Q: What does r²SCAN give for Cu<sub>2</sub>AuAsSe<sub>4</sub> (space group I-42m, tetragonal)?
A: The ε<sub>2</sub> at 0.5 eV excluding the intraband (Drude) term is 36, the ε<sub>2</sub> at 0.75 eV excluding the intraband (Drude) term is 30, the ε<sub>2</sub> at 1 eV excluding the intraband (Drude) term is 12, the ε<sub>2</sub> at 1.25 eV excluding the intraband (Drude) term is 7.3, the ε<sub>2</sub> at 1.5 eV excluding the intraband (Drude) term is 6.0 and the ε<sub>2</sub> at 2 eV excluding the intraband (Drude) term is 8.7.

Q: What does r²SCAN give for Sr5PtAg (space group P21/m)?
A: The principal component of the electric field gradient at the silver site is -3.17 ×10²¹ V/m² and the EFG asymmetry parameter η at the Ag site is 0.08.

Task: estimate the r²SCAN result for ScZr3Ir2 (space group Pmc21).
Answer: ε<sub>2</sub> at 3 eV excluding the intraband (Drude) term 15 and ε<sub>2</sub> at 5 eV excluding the intraband (Drude) term 13

Task: estimate the r2SCAN+rVV10 result for GaSb<sub>3</sub>Se<sub>6</sub> (space group Cmc2<sub>1</sub>, orthorhombic).
Answer: cell volume per atom 29 A^3/atom

Task: estimate the r²SCAN result for SrLaPt<sub>2</sub>In<sub>4</sub> (space group Amm2, orthorhombic).
Answer: number of electrons in occupied 5d states per La atom 2.1, centroid of the occupied La 5d PDOS (E<sub>F</sub> = 0) -2.55 eV, number of electrons in occupied 4f states per La atom 0.2, centroid of the occupied La 4f PDOS (E<sub>F</sub> = 0) -1.84 eV, number of electrons in occupied 5d states per Pt atom 9.1 and centroid of the occupied Pt 5d PDOS (E<sub>F</sub> = 0) -3.35 eV

Task: estimate the r²SCAN result for CoGa<sub>4</sub>Al (space group I4/mcm, tetragonal).
Answer: cell volume per atom 15 A^3/atom

Q: What does r2SCAN+rVV10 give for Y<sub>2</sub>CuInSe<sub>4</sub> (space group Cmcm, orthorhombic)?
A: The number of electrons in occupied 4p states per Se atom is 4.7 and the centroid of the occupied Se 4p PDOS (E<sub>VBM</sub> = 0) is -3.31 eV.

Task: estimate the r²SCAN result for Zr<sub>2</sub>TiZnN (space group P4/mmm, tetragonal).
Answer: orbital-resolved DOS at E<sub>F</sub> for Zr 4d (eV⁻¹ per Zr atom) 0.59, orbital-resolved DOS at E<sub>F</sub> for Ti 3d (eV⁻¹ per Ti atom) 0.63, orbital-resolved DOS at E<sub>F</sub> for Zn 3d (eV⁻¹ per Zn atom) 0.017 and orbital-resolved DOS at E<sub>F</sub> for N 2p (eV⁻¹ per N atom) 0.038